AuGa$_{2}$Zr (P4/mmm), Ga-site Li (LiGa), 1/16 substitution
functional: r2SCAN
DOS within ~0.4 eV of E$_{F}$: 0.389 states/eV per atom

KNaPdS$_{2}$ (010) surface (Cmc2$_{1}$), 16.5 Å thin film
functional: PBEsol
conduction band minimum below the vacuum level: 3.4 eV

Co$_{4}$FeNi$_{3}$ (P-6m2)
functional: WC
remark: doubtful: it includes the strain energy of another functional's geometry
formation energy referenced to the P-6m2 phases of CoNi and CoFe: -39.62 meV/atom

CP$_{2}$Sc$_{4}$ (010) surface (Pbam), 10.3 Å thin film
functional: r2SCAN
average nearest-neighbor distance: 2.370 Å
distance between the top and bottom atomic planes of the slab: 9.221 Å
minimum atomic pair distance r$_{min}$: 2.204 Å

BaInPt$_{2}$ (11-20) surface (R-3m), 6.9 Å thin film
functional: PBEsol
DOS within ~0.2 eV of E$_{F}$: 0.360 states/eV per atom

CN$_{2}$O$_{2}$Y$_{2}$ (P6$_{3}$/mmc), C-site B (BC), 1/6 substitution
functional: r2SCAN+rVV10
substitution energy: 1.1 eV

Ag$_{2}$GeS$_{3}$ (100) surface (Imm2), 5.7 Å thin film
functional: HSE06
valence band maximum below the vacuum level: 6.0 eV

Cd4MnSe4Te (I-4), neutral Se vacancy, 30-atom cell
functional: HSE06
calculated max. energy gap near E$_{F}$: 1.976 eV
calculated HOMO-LUMO energy gap ΔE$_{HL}$: 1.976 eV
net spin magnetic moment per cell: 15 Bohr magnetons
maximum site-projected spin moment: 4.590 Bohr magnetons

HgZnSe2 (Cm)
functional: PET-MAD-S 1.6 (machine-learned potential)
remark: without LO-TO splitting
highest optical phonon frequency at Γ: 212 cm⁻¹

LaRh3Ga2 (P6/mmm)
functional: HSE06
DOS within ~0.4 eV of E$_{F}$: 0.393 states/eV per atom

La$_{2}$PTe (R3m)
functional: PBEsol
softest optical mode frequency at q = 0 (negative if unstable): 101.4 cm⁻¹

Nb$_{8}$Ta, (100)-oriented film, around 10 Å in thickness
functional: HSE06
calculated bandgap energy: 0.0 eV

B$_{2}$CIr$_{2}$La (100) surface (I4/mmm), 7.7 Å thin film
functional: PBEsol
DOS within ~0.2 eV of E$_{F}$: 0.452 states/eV per atom

CuGeO3, Cr substituting for Cu in a sheet, 1 in 6
functional: HSE06
calculated HOMO-LUMO energy gap ΔE$_{HL}$: 0.421 eV
net spin magnetic moment per cell: 9 Bohr magnetons

Mo$_{3}$V$_{2}$ (R-3m)
functional: r2SCAN
lattice constant a: 4.346 Å
lattice parameter c: 13.46 Å
crystallographic density D$_{x}$: 8.820 g/cm³
average nearest-neighbor distance: 2.656 Å
minimum atomic pair distance r$_{min}$: 2.654 Å

AsCoTi (010) surface (Pnma), 7.3 Å thin film
functional: MS-B86bl
DOS within ~0.2 eV of E$_{F}$: 0.823 states/eV per atom

Hg$_{2}$MgTe$_{3}$ (010) surface (Cc), 13.7 Å thin film
functional: HSE06
conduction band minimum below the vacuum level: 4.0 eV

Ge$_{3}$MoPd$_{2}$ (Pmc2$_{1}$), neutral Mo antisite on the Pd site (MoPd) (5-fold site), 24-site supercell, all Δμ = 0 relative to the elemental phases
functional: PBEsol
defect formation energy: 2.2 eV

As$_{3}$Ga$_{2}$In$_{2}$P (P-4m2), Ga-site Pb (PbGa), 1/8 substitution
functional: r2SCAN
remark: doubtful
substitution energy: 1.6 eV

AsCoHfZr, (100)-oriented film, approximately 10 Å thick, indexed in the unit cell of the ordered structure
functional: PBEsol
WF: 4.1 eV

Ca$_{2}$GeS$_{4}$ (Fddd)
functional: PBEsol
softest optical mode frequency at q = 0 (negative if unstable): 67.68 cm⁻¹

ScZn$_{2}$Zr (P4/mmm)
functional: HSEsol+SOC
DOS within ~0.2 eV of E$_{F}$: 0.561 states/eV per atom
mean magnitude of the group velocity on the Fermi surface: 3.596 10⁵ m/s

CdSe$_{2}$Te$_{2}$Zn$_{3}$ (Amm2), neutral Cd vacancy (VCd), 32-atom supercell
functional: r2SCAN
average outward displacement of the defect's nearest neighbors: -0.354 Å
maximum atomic displacement in the host lattice: 0.667 Å

MgO$_{6}$Zn$_{5}$ (100) surface (C2/m), 12.8 Å thin film
functional: r2SCAN
surface energy per unit area: 0.9 J m⁻²

NiPtSr$_{6}$ (P-31c), Pt-site Pd (PdPt), 1/4 substitution
functional: r2SCAN+rVV10
substitution energy: 0.8 eV

Hf$_{4}$Se$_{10}$Ta (P-3m1)
functional: rVV10
incompressibility: 37 GPa

Ga$_{2}$Os (Fddd)
functional: LAK
remark: doubtful: it includes the strain energy of another functional's geometry
heat of formation: -0.2 eV per atom

Sn$_{2}$YZn, (100)-oriented film, around 9 Å in thickness
functional: HSE06
calculated bandgap energy: 0.0 eV

BiPTi$_{2}$ (P6$_{3}$/mmc)
functional: LDA
DOS within ~0.4 eV of E$_{F}$: 0.581 states/eV per atom

Mo$_{2}$S$_{2}$SeTe (C2/m), atomically thin sheet, 1-layer-thick film
functional: optB86b-vdW
remark: doubtful: it includes the strain energy of another functional's geometry
heat of formation: -0.7 eV per atom

F$_{8}$LiNaY$_{2}$ (Cmcm), F-site Cl (ClF) (next to 1 Na and 2 Y), 1/16 substitution
functional: r2SCAN
substitution energy: 2.9 eV

MgCdTe2 (Pmc21)
functional: HSE12s
calculated E$_{g}$^dir: 2.420 eV